Task: estimate the PET-OMat-S (machine-learned potential) result for a (1 1 0) slab of Sr2SeS in P4/mmm, #123 (9.3 Å thick).
Answer: γ_surf 0.3 J/m^2

Q: What does GGA-PBE give for a neutral Ga vacancy in In2GaAlO6 in R3 (40-atom cell)?
A: The mean outward relaxation of the nearest neighbours around the defect is 0.188 Å and the maximum host-atom displacement Δr_max is 0.312 Å.

Task: estimate the LDA result for a (0 0 1) slab of FeSi-type SnRh (7.6 Å thick).
Answer: mean density of states in a window of roughly ±0.2 eV centred on EF 0.600 states/eV per atom

Q: What does GGA-PBEsol give for a neutral O vacancy (next to 2 Ti) in BaTiO3 in Amm2 (30-atom cell) (remark: doubtful)?
A: The cell spin magnetic moment is 0.389 μ_B and the max. atomic spin moment ms is 0.077 μ_B.